Calculated properties

hexagonal gallium nitride, V_Ga-Ge_Ga pair, charge 0, spin 1, about C1 symmetry, nucleus: Ga with 4 N at 1.92 to 1.97 Å, 4.76 Å from the atom with the most spin by HSE06 (remark: the isotropic part lacks core polarization) → smallest-magnitude principal value of the ⁶⁹Ga hyperfine tensor -50.8 MHz, ⁶⁹Ga A-tensor eigenvalue of intermediate magnitude -52.1 MHz, ⁶⁹Ga A-tensor eigenvalue of largest magnitude -52.6 MHz